Within r2SCAN, RuTaVW in F-43m (remark: metallic, and in good metals electrons carry most of the heat) is found to have a ratio of bulk modulus to shear modulus of 2.14, a longitudinal sound velocity of 5.49 km/s, a shear wave velocity of 2.94 km/s, an average speed of sound of 3.29 km/s, a Debye temperature (ΘD) of 396 K and a minimum lattice thermal conductivity of 1.0 W/(m K).

Within r2SCAN, ScTiIn2 in P4/mmm is found to have a slope of ln(magnetic moment) vs. ln(volume) of 0.58 and a bulk modulus of elasticity of 81.7 GPa.

GdPS in Pnma was studied in r2SCAN, where its first-neighbor distance r(P–P) equals 2.23 Å and its nearest-neighbour bond length d(Gd–S) equals 2.77 Å.

ordered Ta0.625Nb0.375 in P4/mmm was studied in r2SCAN, where its average volume of tantalum atoms by Bader partitioning equals 18.6 Å³ and its average volume of niobium atoms by Bader partitioning equals 17.2 Å³.

Sc4SiSeS2 in P2/m was studied in r2SCAN, where its resistivity–mean free path product along the worst axis equals 22.7 ×10⁻¹⁶ Ω m².

Within r2SCAN, La8Zn2In in C2/m is found to have a La 5d projected DOS at the Fermi level (states/eV per La atom) of 1.05, a La 4f projected DOS at the Fermi level (states/eV per La atom) of 0.11, a Zn 3d projected DOS at the Fermi level (states/eV per Zn atom) of 0.017, an In 5s projected DOS at the Fermi level (states/eV per In atom) of 0.031 and an In 5p projected DOS at the Fermi level (states/eV per In atom) of 0.40.

Within r2SCAN, LuNaO8Pd6 in Pm-3 is found to have a ratio of bulk modulus to shear modulus of 3.53, a longitudinal sound velocity of 5.45 km/s, a shear wave velocity of 2.47 km/s, an average speed of sound of 2.79 km/s, a Debye temperature (ΘD) of 364 K and a minimum lattice thermal conductivity of 1.1 W/(m K).

Within r2SCAN, CaAgAsO4 in Cmcm is found to have a Vzz(As) of 2.24 ×10²¹ V/m², an EFG asymmetry parameter η at the As site of 0.53, an absolute value of eQV_zz/h at the arsenic nucleus of 16.9 MHz and a highest nuclear quadrupole resonance frequency of arsenic of 8.82 MHz.

Within r2SCAN, TaZn in Cmme is found to have a mean atoms-in-molecules (AIM) charge on Ta of 0.28 e and a mean atoms-in-molecules (AIM) charge on Zn of -0.28 e.

Within r²SCAN shifted to the HSE06 gap, layered perovskite La2O7Ti2 in P2_1 is found to have a refractive index at 589 nm normal to the ab plane of 2.20, a refractive index for 589 nm light polarised parallel to the a-axis of 2.25 and a RI at 589 nm (along b) of 2.26.

Within r2SCAN, BiNb3O9 in P21/m is found to have an electron effective mass along the b axis of 0.62 m_0, an effective electron mass at 21° to the c direction of 1.9 m_0 and an effective mass of electrons at an angle of 21° to the normal of the (100) plane of 4.3 m_0.

Ga3NbRu4 in Pmmm was studied in r2SCAN, where its Nb 4d projected DOS at the Fermi level (states/eV per Nb atom) equals 0.28, its Ru 4d projected DOS at the Fermi level (states/eV per Ru atom) equals 0.64, its Ga 4s projected DOS at the Fermi level (states/eV per Ga atom) equals 0.016 and its Ga 4p projected DOS at the Fermi level (states/eV per Ga atom) equals 0.16.

AlCa2Cu in Amm2 was studied in r2SCAN, where its shear modulus equals 13.6 GPa, its Young's modulus equals 36.2 GPa, its Poisson's ratio (μ) equals 0.33, its ρ equals 2.69 g/cc, its bulk modulus of elasticity equals 35.9 GPa and its universal elastic anisotropy (AU) equals 2.5.

Within r²SCAN+rVV10, IrLa3NSe in P2_1/m is found to have a formation energy per atom of -1.42 eV/atom.

Within r2SCAN, Ca3Pd2Si4 in C2/m is found to have an ε′(633 nm) of 1.9 and an imaginary part of the dielectric constant at a wavelength of 633 nm of 11.

Zn2NI in Pnma was studied in r2SCAN, where its effective hole mass parallel to a equals 0.64 m_0, its m*h,∥c equals 2.0 m_0 and its hole eff. mass (b direction) equals 3.2 m_0.

Ag3AuCa3 in R-3 was studied in r2SCAN, where its plasma frequency equals 3.74 eV, its rms band velocity at the Fermi level equals 5.74 ×10⁵ m/s, its figure of merit ρ0λ equals 21.5 ×10⁻¹⁶ Ω m², its ħω_p,min equals 3.60 eV, its largest intraband plasma frequency equals 4.01 eV and its resistivity–mean free path product along the best axis equals 19.5 ×10⁻¹⁶ Ω m².

Within r2SCAN, Ag2Mg6Pt in P-3m1 is found to have a 5d orbital population per Pt atom (occupied states) of 9.5, a platinum 5d band centre (filled states only, Fermi level at zero) of -3.11 eV, a 4d orbital population per Ag atom (occupied states) of 9.9 and a silver 4d band centre (filled states only, Fermi level at zero) of -5.46 eV.

Within r2SCAN, AgO6Sr2W in C2/m is found to have a C46 of -2.5 GPa.

Within r2SCAN, CoFeGa2 in I4/mmm is found to have a small-sphere absorption in water over the 400–700 nm range of 14 μm²/μm³ and a small-sphere absorption in water over the 700–1350 nm range of 4.0 μm²/μm³.

Al7Ca6FO16 in I-42d was studied in r²SCAN with spin–orbit coupling, where its energy separation of the spin-split valence bands equals 0.00 meV and its spin splitting of the conduction band equals 0.00 meV.

hcp Cd was studied in r2SCAN, where its absorptive part of the interband relative permittivity at 0.5 eV equals 0.58, its absorptive part of the interband relative permittivity at 0.75 eV equals 0.22, its absorptive part of the interband relative permittivity at 1 eV equals 12, its absorptive part of the interband relative permittivity at 1.25 eV equals 59, its absorptive part of the interband relative permittivity at 1.5 eV equals 60 and its absorptive part of the interband relative permittivity at 2 eV equals 32.

Within HSE06, Co3Mn3Sb2O16 in P1 is found to have a maximum absolute site-projected moment within Mn spheres of 2.64 μB and a maximum absolute site-projected moment within Co spheres of 1.03 μB.

Within r2SCAN, ordered Ba0.5Ca0.5Ag in P4/mmm is found to have an average volume of barium atoms by Bader partitioning of 30.4 Å³, an average volume of calcium atoms by Bader partitioning of 15.2 Å³ and an average volume of silver atoms by Bader partitioning of 35.8 Å³.